DFT results

Calculations on glassy Hf₀.₅₄Bi₀.₂₈Si₀.₁₈Ox with r2SCAN+rVV10 (remark: a learned potential made the glass) yield an ion-clamped dielectric constant of 4.25 and a total static dielectric constant of 20.3.
Calculations on glassy Hf₀.₅₂Sr₀.₁₉Si₀.₁₈Zr₀.₁₁Ox with r2SCAN+rVV10 (remark: a learned potential made the glass) yield an ion-clamped dielectric constant of 3.69 and a total static dielectric constant of 14.8.
With r2SCAN+rVV10, we obtain for amorphous Nb61Si26Zr13 oxide (remark: a learned potential made the glass; the cells have voids) an ion-clamped dielectric constant of 3.77 and a total static dielectric constant of 16.3.
With r2SCAN+rVV10, we obtain for glassy Zn₀.₇₁Ga₀.₁₅W₀.₁₄Ox (remark: a learned potential made the glass) an ion-clamped dielectric constant of 4.01 and a total static dielectric constant of 13.8.
Calculations on glassy aluminum strontium silicon barium oxynitride (Al₀.₄₅Sr₀.₂₇Si₀.₂₃Ba₀.₀₅O₀.₈₅₃N₀.₄₀₁) with r2SCAN+rVV10 (remark: a learned potential made the glass) yield an ion-clamped dielectric constant of 3.22 and a total static dielectric constant of 10.7.
Calculations on glassy In–Ge–Se (8 at.% In, 20 at.% Ge and 72 at.% Se) with r2SCAN+rVV10 (remark: a learned potential made the glass) yield an ion-clamped dielectric constant of 6.65 and a total static dielectric constant of 10.7.
With r2SCAN+rVV10, we obtain for glassy In–Sb–Te (11 at.% In, 34 at.% Sb and 55 at.% Te) (remark: a learned potential made the glass) an ion-clamped dielectric constant of 19.5 and a total static dielectric constant of 49.2.
Calculations on glassy InGeOx (In:Ge = 95:5) with r2SCAN+rVV10 (remark: a learned potential made the glass) yield an ion-clamped dielectric constant of 4.50 and a total static dielectric constant of 16.6.
With r2SCAN+rVV10, we obtain for glassy Ge–Te–Se (30 at.% Ge, 43 at.% Te and 27 at.% Se) (remark: a learned potential made the glass) an ion-clamped dielectric constant of 11.7 and a total static dielectric constant of 22.7.
With r2SCAN+rVV10, we obtain for amorphous Ge30Se70 (remark: a learned potential made the glass) an ion-clamped dielectric constant of 5.95 and a total static dielectric constant of 8.04.
Calculations on glassy In–Ge–Te (15 at.% In, 21 at.% Ge and 64 at.% Te) with r2SCAN+rVV10 (remark: a learned potential made the glass) yield an ion-clamped dielectric constant of 15.9 and a total static dielectric constant of 30.4.
Calculations on glassy Ge–Sb–Se (35 at.% Ge, 8 at.% Sb and 57 at.% Se) with r2SCAN+rVV10 (remark: a learned potential made the glass) yield an ion-clamped dielectric constant of 9.23 and a total static dielectric constant of 19.1.
With r2SCAN+rVV10, we obtain for glassy silicon aluminum barium oxynitride (Si₀.₆₆Al₀.₂₆Ba₀.₀₈O₁.₀₁N₀.₅₂) (remark: a learned potential made the glass) an ion-clamped dielectric constant of 2.94 and a total static dielectric constant of 7.33.
With r2SCAN+rVV10, we obtain for glassy Zr₀.₅₃Al₀.₃₆Ta₀.₁₁Ox (remark: a learned potential made the glass) an ion-clamped dielectric constant of 4.08 and a total static dielectric constant of 18.5.
Calculations on amorphous La oxynitride with 21% N with r2SCAN+rVV10 (remark: a learned potential made the glass) yield an ion-clamped dielectric constant of 4.97 and a total static dielectric constant of 27.6.
With r2SCAN+rVV10, we obtain for glassy B–C–N (55 at.% B, 28 at.% C and 17 at.% N, 2.530 g/cc) (remark: a learned potential made the glass) an ion-clamped dielectric constant of 8.19 and a total static dielectric constant of 12.8.
With r2SCAN+rVV10, we obtain for amorphous Si36H35N29 at 2.274 g/cm³ (remark: a learned potential made the glass) an ion-clamped dielectric constant of 4.25 and a total static dielectric constant of 6.83.
With r2SCAN+rVV10, we obtain for glassy germanium tellurium oxide (Ge/(Ge+Te) = 0.1) (remark: a learned potential made the glass) an ion-clamped dielectric constant of 4.58 and a total static dielectric constant of 23.1.
Calculations on amorphous Si27Se73 with r2SCAN+rVV10 (remark: a learned potential made the glass) yield an ion-clamped dielectric constant of 4.71 and a total static dielectric constant of 5.78.
With r2SCAN+rVV10, we obtain for amorphous Hf76Al24 oxynitride with 50% N (remark: a learned potential made the glass) an ion-clamped dielectric constant of 5.56 and a total static dielectric constant of 22.8.
Calculations on glassy Si₀.₄₂Al₀.₂₃Zr₀.₂₃B₀.₁₂Ox with r2SCAN+rVV10 (remark: a learned potential made the glass) yield an ion-clamped dielectric constant of 2.70 and a total static dielectric constant of 7.16.
With r2SCAN+rVV10, we obtain for glassy In₀.₃₆Al₀.₂₆Ga₀.₂₄Sn₀.₁₄Ox (remark: a learned potential made the glass) an ion-clamped dielectric constant of 3.79 and a total static dielectric constant of 12.9.
With r2SCAN+rVV10, we obtain for glassy Zn₀.₄₆Ga₀.₃₅Sn₀.₁₉Ox (remark: a learned potential made the glass) an ion-clamped dielectric constant of 3.99 and a total static dielectric constant of 13.9.
With r2SCAN+rVV10, we obtain for amorphous Al44Ti33Si17La6 oxide (remark: a learned potential made the glass) an ion-clamped dielectric constant of 3.60 and a total static dielectric constant of 14.2.
Calculations on glassy aluminum barium silicon lanthanum oxynitride (Al₀.₅Ba₀.₂₄Si₀.₁₈La₀.₀₈O₁.₀₃₃N₀.₂₉₁) with r2SCAN+rVV10 (remark: a learned potential made the glass) yield an ion-clamped dielectric constant of 3.23 and a total static dielectric constant of 11.1.
With r2SCAN+rVV10, we obtain for amorphous Zn67Ge25Ga8 oxide (remark: a learned potential made the glass) an ion-clamped dielectric constant of 3.63 and a total static dielectric constant of 11.2.
Calculations on glassy hafnium lanthanum silicon oxynitride (Hf₀.₇₆La₀.₁₆Si₀.₀₈O₀.₈₈₁N₀.₆₉₂) with r2SCAN+rVV10 (remark: a learned potential made the glass) yield an ion-clamped dielectric constant of 5.32 and a total static dielectric constant of 23.3.
Calculations on glassy Hf₀.₅₄Sc₀.₄₆Ox with r2SCAN+rVV10 (remark: a learned potential made the glass) yield an ion-clamped dielectric constant of 4.37 and a total static dielectric constant of 21.3.
Calculations on glassy Hf₀.₇Ta₀.₁₂Zr₀.₁La₀.₀₈Ox with r2SCAN+rVV10 (remark: a learned potential made the glass) yield an ion-clamped dielectric constant of 4.45 and a total static dielectric constant of 21.1.
With r2SCAN+rVV10, we obtain for glassy silicon boron oxynitride (Si₀.₆₉B₀.₃₁O₁.₀₄₁N₀.₅₃₆) (remark: a learned potential made the glass; the cells have voids) an ion-clamped dielectric constant of 2.61 and a total static dielectric constant of 4.71.
Calculations on glassy silicon calcium boron oxynitride (Si₀.₇₁Ca₀.₁₉B₀.₁O₀.₃₇₇N₀.₉₂₂) with r2SCAN+rVV10 (remark: a learned potential made the glass) yield an ion-clamped dielectric constant of 3.55 and a total static dielectric constant of 8.92.
Calculations on glassy Ti₀.₇₄Nb₀.₂Ta₀.₀₆Ox with r2SCAN+rVV10 (remark: a learned potential made the glass) yield an ion-clamped dielectric constant of 5.45 and a total static dielectric constant of 33.9.